Computed values

compound  symmetry  case  theory  ²⁵Mg NQCC [MHz]  EFG asymmetry parameter η  Voronoi spin population of the atom [electrons]  PAW-sphere s spin population of the atom [electrons]  PAW-sphere p spin population of the atom [electrons]
MgO  Fm-3m  Ni on Mg's site, charge -1, spin 1/2, about D2h symmetry, nucleus: Mg with 6 O at 2.05 to 2.11 Å, 4.2 Å from the atom with the most spin, mean of 2 alike  HSE  -1.98  0.02  0.003  0.001  0.001